HSE06 run on cubic SrTiO₃, B dopant on a Ti site (B_Ti) (remark: the host's gap is unsure; not checked against measurements) finished: transition level ε(3+/1-) measured from the VBM = 1.01 eV, transition level ε(3+/1-) measured down from the CBM = 2.32 eV
harmonic transition-state theory on optB88-vdW//rev-vdW-DF2 run on cyclo[C(C(CH₂)(CH₃))CHCHC(CH₃)CHCH]* + O* → cyclo[C(C(CH₂)₂)CHCHC(CH₃)CHCH]* + OH* on Ru(10-15) (remark: the same calculation in rev-vdW-DF2 missed its lab check on barriers) finished: log10 of the forward reaction rate per site in s⁻¹ at unit coverages and 200 °C = -1.6, log10 of the forward reaction rate per site in s⁻¹ at unit coverages and 300 °C = 0.9, log10 of the forward reaction rate per site in s⁻¹ at unit coverages and 400 °C = 2.7, base-10 logarithm of the per-site reverse rate constant in s⁻¹ at 300 °C and unit coverages = 1.6